First-principles data

compound & system & method & remark & result \\
\hline
pristine (001) facet of m-HfO$_2$ & Si atom (in H5Si2; bonded to 3 H and Si) of reacted Si2H6 (split into H5Si2 (on Hf and O) and H (on Hf)), surface coverage 0.95 nm⁻² & HSE06 ΔSCF on r2SCAN+rVV10 geometries & not checked against measurements; the surface is metastable, as it has a lower form; other products may be lower & Si 2p3/2 core-electron binding energy shift (ΔCEBE) relative to Si bound to 3 H and Si in an isolated Si$_2$H$_6$ molecule -0.47 eV \\
layered hexagonal (held flat) ZnO with Li on 16.7% of the cation sites and Sc on 16.7% of the cation sites & stress-free, one quasi-random Zn32Li8Sc8O48 cell & HSE06 on r2SCAN+rVV10 geometries & not checked against measurements & valence band offset relative to the wurtzite phase (anion-aligned) 0.37 eV; conduction band edge position relative to the wurtzite conduction band edge, aligned at the anions 0.09 eV \\
Si (Fd-3m) with Te on 0.463% of the Si sites (2.3×10²⁰ cm⁻³) & periodic array of neutral dopants, at the undoped r2SCAN lattice, no spin-orbit coupling & LAK on r2SCAN geometries & not checked against measurements; its carriers are neither clearly free nor bound & spin magnetic moment per dopant atom 0.41 Bohr magnetons; spin magnetic moment on the atoms coordinating Te 0.09 Bohr magnetons \\
SiO$_2$/Si(110) stack & Si atom (bonded to 3 O at 1.62 to 1.64 Å and 1 Si at 2.43 Å; 1.4 Å from the defect's centre; 3.6 Å into the amorphous SiO2 from the interface) at an O vacancy (charge 0; 3.4 Å into the amorphous SiO2 from the interface) in a stack & r2SCAN ΔSCF on HSE06 geometries & atoms' shifts narrowly missed their lab check; one small model of the interface; the frozen core made Si's shifts 12% too large in test molecules; includes this model's interface dipole & Si 2p binding energy shift with respect to the average in the interior of defect-free silicon 3.20 eV \\
AlI$_3$* + CuI* → AlI$_4$* + Cu* on Al/Cu-terminated θ-CuAl$_2$(101) & - & harmonic transition-state theory on r2SCAN+rVV10//rev-vdW-DF2 & the same calculation in rev-vdW-DF2 missed its lab check on barriers; further bonds break past the saddle & log10(k$_f$/s⁻¹) at 200 °C, per site at unit coverages 0.7; log10(k$_f$/s⁻¹) at 300 °C, per site at unit coverages 2.9; log10(k$_f$/s⁻¹) at 400 °C, per site at unit coverages 4.4; log10 of the reverse rate coefficient in s⁻¹ per surface site at 300 °C, for unit coverages of the reacting species 13.1 \\
tetragonal (P42/nmc) ZrO2 with Tb on 12.5% of the cation sites and compensating vacancies on 3.12% of the O sites & stress-free, one quasi-random Zr28Tb4O62 cell & r2SCAN & not checked against measurements & shortest lattice parameter of the pseudocubic cell 5.147 Å; intermediate pseudocubic lattice constant 5.149 Å; length of the longest pseudocubic cell edge 5.181 Å \\
aqueous oxidation of the Ge-H bond of GeH2(GeH3)-H (a cluster model of germanium) by peracetic acid with HF & microsolvated by 3 additional waters, 1 M etchant with its components preassociated, oxidation in a single step & ωB97M-V/C-PCM//B3LYP-D4 & this method missed its lab check; probably too high, as this functional overestimates saddles with a long O-O bond & G$_{TS}$ − ΣG(isolated reactants) (25 °C, Ge-O and H-O formed, Ge-H and O-O cleaved, 2 H transferred) 143.5 kJ/mol \\
O(2×2)/Ru(0001) surface with hcp-site O at 1/4 ML coverage & C atom (bonded to 3 H and C; one of 2 alike) of intact adsorbed SiH3(NEt2), surface coverage 0.99 nm⁻² & PBEsol ΔSCF on r2SCAN+rVV10 geometries & not checked against measurements; at best metastable, as a reacted form is lower; the hole is probably overscreened in this small cell & core-level C 1s binding-energy shift (relative to C bonded to 3 H and C in gaseous SiH3(NEt2), after adding the adsorbate-free surface's work function) -0.85 eV \\